DFT results

Within PBEsol on r²SCAN geometries, the intrinsic SF on (111) in a disordered face-centred cubic Ag₀.₇₅Mg₀.₂₅ alloy (no segregation) (remark: the same calculation in r2SCAN missed its lab check) is found to have an excess energy of the fault per unit area of -0.5 mJ/m².
Within PBEsol on r²SCAN geometries, the I2 stacking fault on (0001) in a random wurtzite Ga0.833Al0.167N alloy (no segregation) (remark: the same calculation in r2SCAN missed its lab check) is found to have an excess energy of the fault per unit area of 53.7 mJ/m².
The (111) CTB in cubic Cu₃Pd in Pm3̄m, #221 was studied in LDA on r²SCAN geometries (remark: not checked against measurements), where its planar fault energy equals -12.0 mJ/m².
The double Shockley stacking fault (6,2) on (0001) in SiC in P63mc (4H polytype, Zhdanov numbers counted towards the Si face, with 10×10²⁰ free holes per cm³) was studied in LDA on r²SCAN geometries (remark: not checked against measurements), where its planar fault energy equals 24.2 mJ/m².
The intrinsic stacking fault on (111) in InP in F-43m (under 2% compressive biaxial strain in the plane) was studied in LDA on r²SCAN geometries (remark: not checked against measurements), where its planar fault energy equals 14.3 mJ/m².
Within PBEsol on r²SCAN geometries, the intrinsic stacking fault (ISF) on (111) in cubic Pd (palladium) in Fm3̄m, #225 (2% in-plane biaxial tension (strain)) (remark: not checked against measurements) is found to have a planar fault energy of 184 mJ/m².
The intrinsic stacking fault (ISF) on (111) in cubic AlSb (aluminum antimonide) in F4̄3m, #216 (ε⊥ = +3% (tension positive), energies as enthalpies at the resulting constant normal stress) was studied in HSE06 on r²SCAN geometries (remark: not checked against measurements), where its planar fault energy equals 19.9 mJ/m².
The inversion domain boundary of the type IDB* on (10-10) in InN in P63mc (with 10×10²⁰ free holes per cm³) was studied in r²SCAN (remark: not checked against measurements), where its planar fault energy equals 208 mJ/m².
The (110) APB in cubic RhAl (rhodium aluminide) in Pm3̄m, #221 (translation vector 1/2[11̄1], after sliding laterally off the ideal structure, at a constant stress giving 3% elongation along the plane normal, with the work against it counted) was studied in LDA on r²SCAN geometries (remark: the same calculation in r2SCAN missed its lab check), where its planar fault energy equals 491 mJ/m².
The (110) APB in cubic CdTe (cadmium telluride) in F4̄3m, #216 (electron-doped to 2×10²⁰ free carriers/cm³, after lateral sliding from ideal registry) was studied in PBEsol on r²SCAN geometries (remark: not checked against measurements), where its planar fault energy equals 866 mJ/m².
Within HSE06 on r²SCAN geometries, the (110) APB in cubic BN (boron nitride) in F4̄3m, #216 (after a lateral shift from the ideal structure, 2% in-plane biaxial compressive strain) (remark: not checked against measurements) is found to have a planar fault energy of 6469 mJ/m².
Within HSE06 on r²SCAN geometries, the (110) APB in cubic ZnSe (zinc selenide) in F4̄3m, #216 (laterally shifted from the ideal geometry, 3% out-of-plane compression, constant-stress work term included) (remark: not checked against measurements) is found to have a planar fault energy of 2037 mJ/m².
Within r²SCAN, the inversion domain boundary of the type IDB* on (10-10) in GaN in P63mc (with 10×10²⁰ free electrons per cm³) (remark: not checked against measurements) is found to have a planar fault energy of 328 mJ/m².
The coherent twin boundary on (111) in InAs in F-43m (a rotation twin, under 3% tensile strain along the plane's normal, counting the work against that constant stress) was studied in PBEsol on r²SCAN geometries (remark: not checked against measurements), where its planar fault energy equals 13.6 mJ/m².
Within PBEsol on r²SCAN geometries, the I1-type BSF on (0001) in hexagonal Re (rhenium) in P6₃/mmc, #194 (remark: not checked against measurements) is found to have a planar fault energy of 62.6 mJ/m².
Within LDA on r²SCAN geometries, the I1-type BSF on (0001) in hexagonal Cd (cadmium) in P6₃/mmc, #194 (remark: not checked against measurements) is found to have a planar fault energy of 34.8 mJ/m².
Within HSE06 on r²SCAN geometries, the intrinsic stacking fault on (111) in a random zinc-blende ZnSe0.75Te0.25 alloy (without segregation) (remark: the same calculation in r2SCAN missed its lab check) is found to have an excess energy of the fault per unit area of 14.2 mJ/m².
The (112̄0) inversion domain boundary with the IDB* structure in hexagonal BeO (beryllium oxide) in P6₃mc, #186 was studied in HSE06 on r²SCAN geometries (remark: not checked against measurements), where its planar fault energy equals 224 mJ/m².
Within LDA on r²SCAN geometries, the intrinsic stacking fault (ISF) on (111) in cubic BAs (boron arsenide) in F4̄3m, #216 (2% in-plane biaxial tension (strain)) (remark: not checked against measurements) is found to have a planar fault energy of 76.0 mJ/m².
The (110) APB in cubic GaAs (gallium arsenide) in F4̄3m, #216 (laterally shifted from the ideal geometry, under 2% biaxial tension in the fault plane) was studied in PBEsol on r²SCAN geometries (remark: not checked against measurements), where its planar fault energy equals 391 mJ/m².
Within PBEsol on r²SCAN geometries, the (112) APB in cubic BP (boron phosphide) in F4̄3m, #216 (average over two crystallographically distinct boundaries) (remark: not checked against measurements) is found to have a planar fault energy of 968 mJ/m².
The coherent twin boundary on (111) in Si in Fd-3m (with 2×10²⁰ free holes per cm³) was studied in HSE06 on r²SCAN geometries (remark: not checked against measurements; the cell has little or no gap), where its planar fault energy equals 17.9 mJ/m².
Within r²SCAN, the (111) CTB in cubic BeTe (beryllium telluride) in F4̄3m, #216 (rotation-type twin) (remark: not checked against measurements) is found to have a planar fault energy of 11.7 mJ/m² and an unrelaxed fault energy of 12.6 mJ/m².
The (001) SF in orthorhombic TiGe₂ (titanium digermanide) in Fddd, #70 (1/4[110] translation, with b the shortest axis and c the longest) was studied in r²SCAN (remark: this method missed its lab check), where its planar fault energy equals 197 mJ/m².